DFT results

Formula & Space group & Case & Method & Remark & Result \\
\hline
rhombohedral GaS & #166 & v_Ga^{0} defect, S-rich chemical potentials, 52 atoms per supercell, biaxial ε∥ = +2.4% in (0001) & PBEsol+D3 & doubtful: it includes the strain energy of another functional's geometry & ΔEf 1.06 eV \\
α-quartz GeO2(0001) & - & film thickness 7.6 Å & DFT-PBEsol & - & mean NN distance 1.758 Å; distance between the top and bottom atomic planes of the slab 5.561 Å; minimum nearest-neighbour distance 1.728 Å \\